r²SCAN+D4 run on Cd(SCN)2 [C2/m] finished: magnetic moment per atom = 0.00 μB/atom
optB86b-vdW run on indium sulphide (In2S3) [R3m, rhombohedral] finished: magnetic moment per atom = 0.00 μB/atom
r2SCAN run on BEr2Pd6 [Fm-3m, cubic] (remark: 4f moments left out) finished: magnetic moment per atom = 0.00 μB/atom
HSE06 run on CsCuSe [Cmcm, orthorhombic] finished: magnetic moment per atom = 0.00 μB/atom
r²SCAN+rVV10 run on LaPdSb [P63mc] finished: magnetic moment per atom = 0.00 μB/atom
PBEsol run on BaGe2Mg [Pnma, orthorhombic] finished: magnetic moment per atom = 0.00 μB/atom
r²SCAN+D4 run on AsLuPt [F-43m, cubic] finished: magnetic moment per atom = 0.00 μB/atom
r2SCAN run on BaO [P4/nmm] finished: magnetic moment per atom = 0.00 μB/atom
r²SCAN+rVV10 run on NaPo [P4/mmm, tetragonal] finished: magnetic moment per atom = 0.00 μB/atom
rev-vdW-DF2 run on Th2SiI2 [P-3m1] finished: magnetic moment per atom = 0.00 μB/atom
r2SCAN run on MgAgP [F-43m] finished: magnetic moment per atom = 0.00 μB/atom
r2SCAN run on AsGaNi4Pd [P4/mmm, tetragonal] finished: magnetic moment per atom = 0.00 μB/atom
r2SCAN run on B6Lu2Ni3 [Cmmm, orthorhombic] (remark: the magnetic order is undecided) finished: magnetic moment per atom = 0.04 μB/atom
r²SCAN+rVV10 run on Bi2BrLuO4 [P4/mmm, tetragonal] finished: magnetic moment per atom = 0.00 μB/atom
r2SCAN run on AsBiCs2Sn [Pbam, orthorhombic] finished: magnetic moment per atom = 0.00 μB/atom
r²SCAN+rVV10 run on N4NbRb2Ta [I-4, tetragonal] finished: magnetic moment per atom = 0.00 μB/atom